Calculated properties

Within binary-encounter-Bethe (BEB) theory on G0W0 levels//ωB97X-D3(BJ), gaseous SiF3(OMe) (name: trifluoro(methoxy)silane) (remark: not checked against measurements) is found to have a total electron-impact ionization cross section Q_ion(200 eV) of 8.67 Å², a total electron-impact ionization cross section Q_ion(500 eV) of 5.58 Å² and a total electron-impact ionization cross section Q_ion(1000 eV) of 3.51 Å².
The recoil ejection of SiO from the surface of (10-10) facet of β-Si3N4, bare before replacement of 2 N by 3 O at 3.0 nm⁻² (20.83 eV outward normal kick, whole SiO moiety with shared ligands, anchored by 1 Si-N, 2 Si-O and 1 O-Si bonds, Si 1.04 Å below the highest atom, 1.32 nm² cell, 0 K, 1 trajectory) was studied in r2SCAN molecular dynamics, where its pull-back force on SiO at 83.52 fs equals 1.13 eV/Å and its pull-back force on SiO at 108.26 fs equals 0.37 eV/Å.
The (Ti_Al + Zr_Al) complex in w-AlN (charge -1, spin 1/2, about Cs symmetry, nucleus: Al with 4 N at 1.80 to 1.91 Å, 3.19 Å from the atom with the most spin, mean of 2 alike) was studied in r2SCAN on HSE06 geometries (remark: the ground state is unsure; the isotropic part lacks core polarization), where its isotropic ²⁷Al HFCC equals 24.2 MHz and its ²⁷Al dipolar hyperfine coupling b (A∥ = a_iso + 2b) equals 1.53 MHz.
H2O2-mediated oxidation of the Si–Si bond of Si(OH)3-Si(SiH3)2GeH3 (a molecular model of SiGe) in water (microsolvated by 3 additional H2O, c(etchant) = 1 mol/L, oxidation in multiple steps) was studied in ωB97M-V/C-PCM//B3LYP-D4 (remark: this method missed its lab check; the change with temperature is unreliable), where its log₁₀(k_TST/s⁻¹) per bond (80 °C, [etchant] = 1 M) equals -4.6.